First-principles data

With optB88-vdW//rev-vdW-DF2, we obtain for the reaction Ru(EtCp)(dmpd)* → Ru(EtCp)* + dmpd* on Ru(10-15) precovered with 1.2 (EtCp) per nm² (1.69 nm² cell, dmpd: 2,4-dimethylpentadienyl) (remark: the same calculation in rev-vdW-DF2 missed its lab check on clean surfaces' barriers) an ETS − EIS, with the adsorbed reactant as initial state of 0.03 eV and a transition-state energy relative to the gas-phase reactant of -3.84 eV.
With r2SCAN on HSE06 geometries, we obtain for Au on Al's site in wurtzite AlN (P63mc) (charge +2, spin 1, about C3v symmetry, nucleus: N with 3 Al at 1.96 Å and 1 Au at 2.07 Å, 3.21 Å from the atom with the most spin) a ¹⁴N nuclear quadrupole coupling constant of 5.91 MHz and an integrated spin magnetization in the atom's Voronoi volume of 0.034 electrons.
Calculations on gaseous IrH(PF3)4 (name: hydridotetrakis(trifluorophosphine)iridium) with binary-encounter-Bethe (BEB) theory on G0W0 levels//ωB97X-D3(BJ) (remark: not checked against measurements) yield a maximum total ionisation cross section by electron impact of 29.4 Å² and an electron impact energy at maximum σ_ion of 103 eV.
With r2SCAN+rVV10, we obtain for the reaction 1/2 O2(g) → O(surface) on O-covered Ir(100) at a coverage of 6.8 O atoms/nm², starting from the clean surface (surface unit cell of 1.18 nm²) (remark: this method missed its lab check) a mean ΔE_rxn from zero up to this coverage of -2.20 eV and a mean ΔE_rxn from 3.4 nm⁻² up to this coverage of -2.21 eV.